tetragonal Zr-Ti-Pd compound ZrTiPd (space group P4/nmm, no. 129)
functional: optPBE-vdW
ΔEf: -0.5 eV per atom

orthorhombic ordered Hf0.5Zr1.5Ga (space group Fmm2, no. 42)
functional: r²SCAN
theoretical E_gap: 0.0 eV